Simulation summary

[r2SCAN on HSE06 geometries] HfO2 in Pca21, Si on Hf's site next to Zr on Hf's site, charge +1, spin 1/2, about C1 symmetry, nucleus: Hf with 7 O at 2.10 to 2.24 Å, 3.62 Å from the atom with the most spin (remark: the electron may be partly the host's own; the isotropic part lacks core polarization): ¹⁷⁷Hf Fermi contact hyperfine interaction = -9.63 MHz, dipolar ¹⁷⁷Hf hyperfine coupling constant T (A∥ = a_iso + 2T) = 0.21 MHz